Compound	Space group	Case	Functional	Largest ratio of power factor to scattering time at 300 K [×10¹⁰ W/(m K² s)]	Largest ratio of power factor to scattering time at 600 K [×10¹⁰ W/(m K² s)]	Largest ratio of power factor to scattering time at 900 K [×10¹⁰ W/(m K² s)]
Bi<sub>6</sub>TiO<sub>8</sub>(PO<sub>4</sub>)<sub>2</sub>	#5	electron carriers	r²SCAN + SOC	11	17	21